DFT results

compound & symmetry & system & theory & remark & result \\
\hline
BCo$_4$Gd & P6/mmm & neutral $\mathrm{Va_{Co}}$ center (6-fold site), 36-atom cell & BEEF-vdW & - & density of states within about 0.4 eV of the Fermi energy 1.130 states/eV per atom; DOS spin polarization near E$_F$ -48.46 %; net spin magnetization integrated over the cell 60.09 Bohr magnetons; largest on-site spin moment 6.696 Bohr magnetons \\
AlN$_8$Sc$_7$ & P2/m & $\mathrm{C_{N}}$ center (site 3 of 4), 1 in 16 & GGA-PBEsol & - & substitution energy E$_{sub}$ 4.11 eV \\
yavapaiite-type GeO$_8$P$_2$Sr & C2/m & $\mathrm{Si_{P}}$ center, 1 in 8 & HSE & - & cell length a 7.966 Å; lattice constant b 5.118 Å; c-axis length 7.328 Å; average of the 4 shortest interatomic distances from the doping site 1.620 Å; lattice volume change on a per-atom basis 0.662 % \\
orthorhombic CuLa$_2$O$_4$ & - & $\mathrm{Ga_{Cu}}$ center, 1 in 4 & HSE & - & density of states within about 0.4 eV of the Fermi energy 0.040 states/eV per atom \\
Sc3Cu4Si4 & C2/m & Ge substituting for Si (3-fold site), 1 in 12 & GGA-PBEsol & - & substitution energy E$_{sub}$ 0.07 eV \\
BaFeO$_8$S$_2$ & P$\bar{3}$ & neutral $\mathrm{Va_{S}}$ center, 36-atom cell, from the pure elements & r²SCAN & doubtful & ΔE$_f$ 8.07 eV \\
Sc2GeSe4 & R3m & Br substituting for Se (site 1 of 4), 1 in 16 & PET-OMAD-S (machine-learned potential) & doubtful: it includes the strain energy of another functional's geometry & substitution energy E$_{sub}$ -0.43 eV \\
I$_{12}$NiSc$_7$ & R$\bar{3}$ & - & DFT-LDA & - & largest on-site spin moment 0.000 Bohr magnetons \\
Cr$_3$Mo$_5$N$_8$ & P3m1 & - & DFT-LDA & - & density of states within about 0.4 eV of the Fermi energy 0.557 states/eV per atom \\
GaHfRh$_2$ & P4/mmm & $\mathrm{Au_{Rh}}$ center, 1 in 16 & r²SCAN & - & substitution energy E$_{sub}$ 2.00 eV \\
AuInLa(0 1 0) & Pnma & 9.6 Å film & GGA-PBEsol & - & WF 3.58 eV \\
N$_7$NbTa$_6$ & Amm2 & - & HISS & - & density of states within about 0.4 eV of the Fermi energy 0.023 states/eV per atom \\
GaPdZr$_2$ & P4/mmm & - & r2SCAN+SOC & - & V/N 18.3 Å^3/atom \\
C$_5$Hf$_3$Zr$_2$ & I4/mmm & neutral $\mathrm{H_{i}}$ center, 50-atom cell, from the pure elements & r²SCAN & - & ΔE$_f$ 0.73 eV \\
AlCaF$_6$(0 0 1) & Fm$\bar{3}$m & 12.1 Å film & GGA-PBEsol & - & density of states within about 0.2 eV of the Fermi energy 1.520 states/eV per atom \\
Ac$_2$O$_4$Zn & I4/mmm & - & HSE & - & V/N 14.8 Å^3/atom \\